Computed values

Within PBEsol, GaHg (P213, No. 198) (+2% uniaxial deformation along [001]) is found to have a density of states within about 0.2 eV of the Fermi energy of 0.421 states/eV per atom.
HfZr3Se8 (Pmm2) was studied in PBE, where its atomic volume equals 24.2 Å³ per atom.